Formula, Space group, Method, "Electrons per atom (filled shells, In 5s)", "Band centre from the Fermi level (filled shells, In 5s) [eV]", "Electrons per atom (filled shells, In 5p)", "Band centre from the Fermi level (filled shells, In 5p) [eV]"
In3PdPt2Y3, No. 189, r2SCAN, 1.1, -5.91, 2.3, -2.52